Simulation summary

Ga$_2$IrCu in Fm-3m, No. 225 by r²SCAN+rVV10 => calculated E$_g$ 0.00 eV
InSi in Cmcm, No. 63 by r²SCAN => average volume per atom 21.7 Å³ per atom